Simulation summary

## dangling bond on an As atom bonded to two Ga atoms and one In atom close to the In$_{0.5}$Ga$_{0.5}$As(110)/Al$_{2}$O$_{3}$ interface, interface 1 (upper (110) face of In$_{0.5}$Ga$_{0.5}$As under Al$_{2}$O$_{3}$), 0.6 Å into In$_{0.5}$Ga$_{0.5}$As
HSE06 hybrid DFT results
remark: one site in one model; shallow levels aren't counted; the defect moves or rebonds away from this site; a charge may be bound only by the small cell
energetically favoured charge state with E$_{F}$ at the top of the In$_{0.5}$Ga$_{0.5}$As valence band: 0.00 e
equilibrium charge state with E$_{F}$ at the conduction band edge of In$_{0.5}$Ga$_{0.5}$As: -1 e